Calculated properties

| Compound | Space group | Method | Result |
|---|---|---|---|
| CrNa4SbO6 | C2 | r²SCAN+U | me* at 6° from a 0.48 m_e; electron effective mass me* along the b direction 0.49 m_e; me* at 6° from the ab-plane normal 0.59 m_e |
| C4H10Sb | P-1 | r²SCAN+rVV10 | electron effective mass me* along the a direction 0.076 m_e; electron effective mass at 8° from [011] 2.6 m_e |
| Sc2Sr3O5Te | P4/mmm | r²SCAN | effective mass of conduction electrons within the a–b plane 0.70 m_e; electron m* (∥ c) 0.33 m_e |
| MnMg3Te4 | P-4m2 | r²SCAN+rVV10 | effective mass of conduction electrons within the a–b plane 1.4 m_e; electron m* (∥ c) 41 m_e |
| bromine nitrate | P212121 | r²SCAN+rVV10 | electron m* (∥ c) 0.24 m_e; electron effective mass me* along the b direction 7.2 m_e; electron effective mass me* along the a direction 11 m_e |
| LaCrSeO6 | P-31c | r²SCAN+U | effective mass of conduction electrons within the a–b plane 4.9 m_e; electron m* (∥ c) 3.2 m_e |
| Cu3Zn3As4O16 | P21/c | r²SCAN | electron effective mass me* along the b direction 37 m_e; electron effective mass perpendicular to the ab plane 49 m_e |
| In5AuTe8 | P-42m | r²SCAN+rVV10 | effective mass of conduction electrons within the a–b plane 0.10 m_e; electron m* (∥ c) 0.15 m_e |
| chlorothiazide form I (C7H6O4N3S2Cl) | - | r²SCAN+rVV10 | effective electron mass m*e (∥ [01−1]) 3.3 m_e; electron effective mass me* along the a direction 6.2 m_e |
| AgCsTe | P-6m2 | r²SCAN+rVV10 | effective mass of conduction electrons within the a–b plane 0.092 m_e; electron m* (∥ c) 0.48 m_e |
| PuCsF3 | C2/m | r²SCAN | conduction-band effective mass 11° off the bc-plane normal 28 m_e; electron effective mass me* along the b direction 32 m_e |
| VScZnO4 | C2/m | r²SCAN+U | electron effective mass at 25° from [101] 1.8 m_e; electron effective mass me* along the b direction 2.0 m_e; electron effective mass at 10° from [10−1] 4.0 m_e |
| Pm2TlLiS4 | Cmcm | r²SCAN+rVV10 | electron effective mass me* along the a direction 0.31 m_e; electron effective mass me* along the b direction 0.90 m_e; electron m* (∥ c) 5.4 m_e |
| KScW2O8 | C2/c | r²SCAN | electron effective mass at 2° from [10−1] 1.3 m_e; me* at 22° from the ab-plane normal 3.3 m_e; electron effective mass me* along the b direction 18 m_e |
| W2EuKO8 | C2/c | r²SCAN | effective mass of electrons normal to the (100) plane 20 m_e |
| Ac3PrCs4O8 | R-3m | r²SCAN | effective mass of conduction electrons within the a–b plane 0.53 m_e; electron m* (∥ c) 0.70 m_e |
| Sn3CaTe4 | Cmmm | r²SCAN+rVV10 | electron effective mass me* along the a direction 0.11 m_e; electron m* (∥ c) 0.15 m_e; electron effective mass me* along the b direction 0.25 m_e |
| K2SiP2 | Ibam | r²SCAN+rVV10 | electron m* (∥ c) 0.49 m_e; electron effective mass me* along the a direction 0.78 m_e; electron effective mass me* along the b direction 1.6 m_e |
| RbCON4H | P-1 | r²SCAN | conduction-band effective mass 9° off the bc-plane normal 2.6 m_e; me* at 2° from b 3.1 m_e; me* at 11° from the ab-plane normal 18 m_e |
| CaTlSeCl | R3m | r²SCAN+rVV10 | effective mass of conduction electrons within the a–b plane 1.1 m_e; electron m* (∥ c) 1.4 m_e |
| CuRb3O2 | P21/c | r²SCAN | conduction-band effective mass 13° off the bc-plane normal 0.66 m_e; electron effective mass me* along the b direction 0.72 m_e; effective mass of electrons at an angle of 13° to the crystallographic c axis 0.97 m_e |
| Ag3PdF6 | Fmmm | r²SCAN | electron effective mass me* along the b direction 0.47 m_e; electron m* (∥ c) 3.5 m_e; electron effective mass me* along the a direction 6.2 m_e |
| SmRb3P2S8 | P21 | r²SCAN+rVV10 | electron effective mass me* along the b direction 0.48 m_e; conduction-band effective mass 15° off the bc-plane normal 1.6 m_e; effective mass of electrons at an angle of 15° to the crystallographic c axis 2.2 m_e |
| ordered Hf0.75Zr0.25O2 | P1 | r²SCAN | me* at 39° from b 2.1 m_e; effective mass of electrons at an angle of 41° to the crystallographic c axis 2.2 m_e; conduction-band effective mass 49° off the bc-plane normal 4.3 m_e |